Simulation summary

At the GGA-PBEsol level, IrAl (CsCl prototype), Σ3 (111)[1-10] symmetric tilt grain boundary, Mg on Ir site (one solute atom per 0.62 nm²) (remark: not checked against measurements) shows a segregation energy from a substitutional site in bulk IrAl (negative if bound) (most stable site) of -0.82 eV.